Nb2Co2GeSi (Pmc21) (at 4 GPa) was studied in r²SCAN, where its N(E) within ~0.4 eV of E_F equals 0.486 states/eV per atom. Within PBEsol, CaMg5ZnCu (C2/c, monoclinic) is found to have a N(E) within ~0.4 eV of E_F of 0.463 states/eV per atom and a ΔE relative to the Imm2 configuration of 1.809 meV/atom.